Simulation summary

1. amorphous In-Ga oxide (In:Ga = 1:5), O atom (bonded to 1 In and 2 Ga; 3.82 Å from the defect) at an O vacancy (charge 0; the missing O was bonded to 2 In and 2 Ga; nearest metals In at 2.0 Å, In at 2.0 Å, Ga at 2.1 Å, Ga at 2.5 Å and Ga at 3.1 Å): HSE06 on r2SCAN geometries (remark: such values missed their lab check; a learned potential made the glass) ¹⁷O QCC (C_Q) 5.61 MHz
2. initial intermediate in aqueous-phase Si–Ge bond breaking by HF2⁻ in the Si(GeH3)2F–GeH3 cluster model of SiGe, 3 further explicit waters, etchant at 1 mol/L, associative path; at this point: adduct: B3LYP-D4/C-PCM Si–Ge(leaving group) distance 2.397 Å
3. Al vacancy on the Al/Cu-terminated (20-1) surface of C2/m CuAl, ideal cut, cell with β = 125°: r²SCAN (remark: this method missed its lab check on pure metals' adatoms; a lower form of the defect may exist; another, rearranged cut of this plane is lower; this ideal face wouldn't be stable in equilibrium) E_m (∥ [0-10]) 0.95 eV, diffusion activation energy Q = E_f + E_m along [0-10], stoichiometric crystal at 300 °C 1.96 eV, energy barrier to migration at right angles to [0-10] 0.95 eV, diffusion activation energy Q = E_f + E_m across [0-10], stoichiometric crystal at 300 °C 1.96 eV
4. antipolar Pbca HfO2 (211) slab in vacuum (5 cation layers), planes indexed using lattice constants 10.0, 5.2, 5.0 Å, after adsorption of 4 H2O on each face of the 89 Å² cell: LDA on r2SCAN+rVV10 geometries (remark: the same calculation in r2SCAN+rVV10 missed its lab check) surface energy per unit area (mean of both faces, relative to the crystal and free H2O at 0 K) 0.25 J m⁻², integral adsorption energy per H2O, starting from the uncovered film (negative for exothermic uptake) -1.814 eV
5. interstitial H at the asymmetric 52.2° grain boundary (3 -4 0)/(2 -11 10) (Σ75) in bcc Mo, site ranked 2 of 210 from the most stable by a learned potential, 0.67 solute atoms per nm²: r²SCAN (remark: not checked against measurements) segregation energy E_seg, referenced to the lowest-energy site in bulk Mo (negative means segregation is favorable) -0.92 eV
6. isolated neutral He–Mn diatomic system, sign convention: + for a positive Mn end, state: lowest found: scalar-relativistic r2SCAN dipole moment with the atoms 0.25 Å apart 0.49 D, dipole moment with the atoms 0.3 Å apart 0.56 D, dipole moment with the atoms 0.35 Å apart 0.98 D, dipole moment with the atoms 0.4 Å apart 1.24 D, dipole moment with the atoms 0.45 Å apart 1.53 D, dipole moment with the atoms 0.5 Å apart 1.77 D
7. gaseous AsFBr2, name: dibromofluoroarsine: r2SCAN-D4//ωB97X-D3(BJ) (remark: not checked against measurements) adiabatic ionization potential 10.13 eV, vertical electron affinity 0.41 eV, adiabatic electron affinity 1.92 eV, vertical detachment energy of the anion 3.61 eV
8. diamond cubic Si [Fd-3m], C–N defect pair (CSi–NSi), C3v-symmetric defect, net charge 0: HSE06 at r2SCAN's lattice N–Si separation averaged over 3 neighbours of the defect's nitrogen atom (64-site supercell, single-k-point sampling) 1.841 Å, C–Si separation averaged over 3 neighbours of the defect's carbon atom (64-site supercell, single-k-point sampling) 1.914 Å